DFT results

crystal	case	theory	remark	result
α-cristobalite SiO2(101) surface with 4.9 single silanol groups/nm²	reaction O-H* + SiH3(NMe2) → O-SiH3* + HNMe2 (first ligand exchange), 1.63 nm² supercell	transition-state theory on HSE06-D3(BJ)//r2SCAN+rVV10	r2SCAN+rVV10 missed its lab check on barriers	log10 of the rate of crossing the barrier in s⁻¹ (from the gas at 1 Torr, per free site, 100 °C) 3.5; log10 of the rate of crossing the barrier in s⁻¹ (from the gas at 1 Torr, per free site, 200 °C) 2.7; log10 of the rate of crossing the barrier in s⁻¹ (from the gas at 1 Torr, per free site, 300 °C) 2.2; log10 of the rate of crossing the barrier in s⁻¹ (from the gas at 1 Torr, per free site, 400 °C) 1.9; log10 of the rate constant of crossing the barrier in s⁻¹ (from the adsorbed state, 100 °C) 5.5; log10 of the rate constant of crossing the barrier in s⁻¹ (from the adsorbed state, 200 °C) 6.7
otherwise H-covered Si(110)	reaction Ge2H6(g) → Ge2H5* + H* (dissociative adsorption) at two top atoms that surface each other across a trough (bare Si and bare Si), 1.25 nm² cell	transition-state theory on r2SCAN+rVV10	this method missed its lab check on barriers; a barrierless path may exist	log10 of the rate of crossing the barrier in s⁻¹ (from the gas at 1 Torr, per free site, 400 °C) 2.8; log10 of the rate of crossing the barrier in s⁻¹ (from the gas at 1 Torr, per free site, 600 °C) 2.5; log10 of the rate of crossing the barrier in s⁻¹ (from the gas at 1 Torr, per free site, 800 °C) 2.4; log10 of the rate of crossing the barrier in s⁻¹ (from the gas at 1 Torr, per free site, 1000 °C) 2.3; log10 of the rate constant of crossing the barrier in s⁻¹ (from the adsorbed state, 400 °C) 12.0; log10 of the rate constant of crossing the barrier in s⁻¹ (from the adsorbed state, 600 °C) 12.1
clean 2×1-reconstructed Si(001) surface with one As atom at the nearest like surface site to which the reaction site is not bonded	reaction GeH4(g) → GeH3* + H* (dissociative adsorption) at the two atoms of one dimer (bare Si and bare Si), 2.36 nm² surface cell	transition-state theory on r2SCAN+rVV10	this method missed its lab check on barriers	log10 of the rate of crossing the barrier in s⁻¹ (from the gas at 1 Torr, per free site, 400 °C) 3.0; log10 of the rate of crossing the barrier in s⁻¹ (from the gas at 1 Torr, per free site, 600 °C) 3.0; log10 of the rate of crossing the barrier in s⁻¹ (from the gas at 1 Torr, per free site, 800 °C) 3.1; log10 of the rate of crossing the barrier in s⁻¹ (from the gas at 1 Torr, per free site, 1000 °C) 3.1; log10 of the rate constant of crossing the barrier in s⁻¹ (from the adsorbed state, 400 °C) 9.9; log10 of the rate constant of crossing the barrier in s⁻¹ (from the adsorbed state, 600 °C) 10.4
otherwise clean GaAs(111)A-2×2	reaction AsH3(g) + CH3* → AsH2* + CH4(g) (exchange with a surface group; the molecule's H atom bonds to the surface group's C atom, and the rest of the molecule stays on the surface) at a surface Ga atom, with an H-terminated As neighbour, 1.66 nm² supercell	transition-state theory on HSE06-D3(BJ)//r2SCAN+rVV10	not checked against measurements	log10 of the rate of crossing the barrier in s⁻¹ (from the gas at 1 Torr, per free site, 400 °C) -1.0; log10 of the rate of crossing the barrier in s⁻¹ (from the gas at 1 Torr, per free site, 550 °C) -0.4; log10 of the rate of crossing the barrier in s⁻¹ (from the gas at 1 Torr, per free site, 700 °C) 0.1; log10 of the rate constant of crossing the barrier in s⁻¹ (from the adsorbed state, 400 °C) 4.5; log10 of the rate constant of crossing the barrier in s⁻¹ (from the adsorbed state, 550 °C) 5.8; log10 of the rate constant of crossing the barrier in s⁻¹ (from the adsorbed state, 700 °C) 6.7
Si0.5Ge0.5(100)-(2×1) with one F per dimer atom	etch step (*Ge)2(*SiF)GeF + HF(g) → (*Ge)(*SiF)GeF2 + *GeH (HF breaking the Ge-Ge back bond), 1.22 nm² surface cell	transition-state theory on RPBE//r2SCAN+rVV10	r2SCAN+rVV10 missed its lab check on barriers; one random arrangement of the alloy	log10 of the rate of crossing the barrier in s⁻¹ (from the gas at 1 Torr, per free site, 25 °C) -21.5; log10 of the rate of crossing the barrier in s⁻¹ (from the gas at 1 Torr, per free site, 250 °C) -11.0; log10 of the rate of crossing the barrier in s⁻¹ (from the gas at 1 Torr, per free site, 600 °C) -5.4
otherwise hydrogen-terminated 4H-SiC(000-1) surface	reaction H(g) + SiH2Cl* → SiH2* + HCl(g) (abstraction by a radical) at a surface C atom, a neighbouring C is H-terminated, 0.98 nm² supercell	transition-state theory on HSE06-D3(BJ)//r2SCAN+rVV10	r2SCAN+rVV10 missed its lab check on barriers	log10 of the rate of crossing the barrier in s⁻¹ (from the gas at 1 Torr, per free site, 1100 °C) 3.3; log10 of the rate of crossing the barrier in s⁻¹ (from the gas at 1 Torr, per free site, 1350 °C) 3.7; log10 of the rate of crossing the barrier in s⁻¹ (from the gas at 1 Torr, per free site, 1600 °C) 4.0
otherwise Cl-passivated Ge(001)-2×1 surface	reaction SiH2Cl2(g) → SiHCl2* + H* (dissociative adsorption) at the two atoms of one dimer (bare Ge and bare Ge), 2.56 nm² surface cell	transition-state theory on HSE06-D3(BJ)//r2SCAN+rVV10	r2SCAN+rVV10 missed its lab check on barriers	log10 of the rate of crossing the barrier in s⁻¹ (from the gas at 1 Torr, per free site, 300 °C) 0.6; log10 of the rate of crossing the barrier in s⁻¹ (from the gas at 1 Torr, per free site, 400 °C) 0.6; log10 of the rate of crossing the barrier in s⁻¹ (from the gas at 1 Torr, per free site, 500 °C) 0.7; log10 of the rate constant of crossing the barrier in s⁻¹ (from the adsorbed state, 300 °C) 5.0; log10 of the rate constant of crossing the barrier in s⁻¹ (from the adsorbed state, 400 °C) 6.1; log10 of the rate constant of crossing the barrier in s⁻¹ (from the adsorbed state, 500 °C) 6.8
otherwise H-covered diamond(001)-2×1	reaction H(g) + CH3* → CH2* + H2(g) (abstraction by a radical) at a surface C atom, with an H-terminated C neighbour, 1.01 nm² supercell	transition-state theory on ωB97M-V//r2SCAN+rVV10	r2SCAN+rVV10 missed its lab check on barriers	log10 of the rate of crossing the barrier in s⁻¹ (from the gas at 1 Torr, per free site, 700 °C) 3.3; log10 of the rate of crossing the barrier in s⁻¹ (from the gas at 1 Torr, per free site, 900 °C) 3.6; log10 of the rate of crossing the barrier in s⁻¹ (from the gas at 1 Torr, per free site, 1100 °C) 3.9
clean monoclinic HfO2(-111) surface	etch step CF4(g) → CF3 (on 1 O) + F (on 1 Hf) (CF4 breaking its C-F bond), 1.31 nm² surface cell	transition-state theory on HSE06-D3(BJ)//r2SCAN+rVV10	not checked against measurements	log10 of the rate of crossing the barrier in s⁻¹ (from the gas at 1 Torr, per free site, 25 °C) -31.8; log10 of the rate of crossing the barrier in s⁻¹ (from the gas at 1 Torr, per free site, 250 °C) -17.2; log10 of the rate of crossing the barrier in s⁻¹ (from the gas at 1 Torr, per free site, 600 °C) -9.2; log10 of the rate constant of crossing the barrier in s⁻¹ (from the adsorbed state, 25 °C) -25.3; log10 of the rate constant of crossing the barrier in s⁻¹ (from the adsorbed state, 250 °C) -9.2; log10 of the rate constant of crossing the barrier in s⁻¹ (from the adsorbed state, 600 °C) -0.5
otherwise hydrogen-covered Si0.25Ge0.75(001)-(2×1) surface	reaction SiH2Cl2(g) → SiH2Cl* + Cl* (dissociative adsorption) at the two atoms of one dimer (bare Si and bare Si), 2.51 nm² surface cell	transition-state theory on r2SCAN+rVV10	this method missed its lab check on barriers; one random arrangement of the alloy	log10 of the rate of crossing the barrier in s⁻¹ (from the gas at 1 Torr, per free site, 300 °C) 3.1; log10 of the rate of crossing the barrier in s⁻¹ (from the gas at 1 Torr, per free site, 400 °C) 2.9; log10 of the rate of crossing the barrier in s⁻¹ (from the gas at 1 Torr, per free site, 500 °C) 2.7; log10 of the rate constant of crossing the barrier in s⁻¹ (from the adsorbed state, 300 °C) 10.8; log10 of the rate constant of crossing the barrier in s⁻¹ (from the adsorbed state, 400 °C) 11.0; log10 of the rate constant of crossing the barrier in s⁻¹ (from the adsorbed state, 500 °C) 11.1
β-Si3N4(0001) with 6.0 surface NH2 and 6.0 surface NH species per square nanometre	reaction N-Ta(NMe2)4* + NH3 → N-Ta(NH2)(NMe2)3* + HNMe2 (co-reactant's ligand exchange; following N-H* + Ta(NMe2)5 → N-Ta(NMe2)4* + HNMe2; the grafted Ta is bonded to one NH of the surface), 1.50 nm² surface cell	transition-state theory on rev-vdW-DF2//r2SCAN+rVV10	r2SCAN+rVV10 missed its lab check on barriers	log10 of the rate of crossing the barrier in s⁻¹ (from the gas at 1 Torr, per free site, 100 °C) -6.5; log10 of the rate of crossing the barrier in s⁻¹ (from the gas at 1 Torr, per free site, 200 °C) -4.8; log10 of the rate of crossing the barrier in s⁻¹ (from the gas at 1 Torr, per free site, 300 °C) -3.6; log10 of the rate of crossing the barrier in s⁻¹ (from the gas at 1 Torr, per free site, 400 °C) -2.8; log10 of the rate constant of crossing the barrier in s⁻¹ (from the adsorbed state, 100 °C) 0.0; log10 of the rate constant of crossing the barrier in s⁻¹ (from the adsorbed state, 200 °C) 2.3
clean monoclinic ZrO2(-111) surface	ligand transfer O* + SO2Cl2 → O-SO2Cl* + Cl*, which hands Cl to a top Zr atom (originally bonded to 6 O), 1.33 nm² surface cell	transition-state theory on rev-vdW-DF2//r2SCAN+rVV10	not checked against measurements	log10 of the rate of crossing the barrier in s⁻¹ (from the gas at 1 Torr, per free site, 150 °C) 2.5; log10 of the rate of crossing the barrier in s⁻¹ (from the gas at 1 Torr, per free site, 250 °C) 2.1; log10 of the rate of crossing the barrier in s⁻¹ (from the gas at 1 Torr, per free site, 350 °C) 1.9; log10 of the rate constant of crossing the barrier in s⁻¹ (from the adsorbed state, 150 °C) 6.6; log10 of the rate constant of crossing the barrier in s⁻¹ (from the adsorbed state, 250 °C) 7.7; log10 of the rate constant of crossing the barrier in s⁻¹ (from the adsorbed state, 350 °C) 8.5